We ran PBEsol on BaSrSeSO8 (P3m1, trigonal) (biaxially strained by -1% in the (10-10) plane) (remark: without LO-TO splitting) and found that its top optical phonon is 1140 cm-1. We ran HISS on RbCu2VS4 (Ama2, orthorhombic) (+6.75% [100]/[010] shear strain) (remark: without LO-TO splitting) and found that its top optical phonon is 511 cm-1.